Calculated properties

With r2SCAN, we obtain for the (010) surface of CuBiS2 (space group Fdd2) (9.7 Å film) (remark: doubtful: the cells may differ in a second way, such as a distortion that only some of them made, so their differences needn't come from the stated change) an electron affinity of 3.66 eV.